{"compound": "In5GaAs6", "space_group": "P-4m2", "system": "at 1 gigapascals", "method": "r2SCAN", "lattice constant a [Å]": 4.242, "lattice constant c [Å]": 18.04, "density [g/cm³]": 5.593, "mean distance to the nearest neighbour [Å]": 2.589, "shortest distance from In to its first shell of neighbours [Å]": 2.620, "longest distance from In to its first shell of neighbours [Å]": 2.626}
{"compound": "WSe3", "space_group": "P4/mbm", "system": "-1.5% biaxial strain in the (001) plane", "method": "PBE+D3(BJ)", "lattice constant a [Å]": 11.63, "lattice constant c [Å]": 3.875, "density [g/cm³]": 5.334, "mean distance to the nearest neighbour [Å]": 2.310, "shortest distance from Se to its first shell of neighbours [Å]": 2.267, "longest distance from Se to its first shell of neighbours [Å]": 2.437}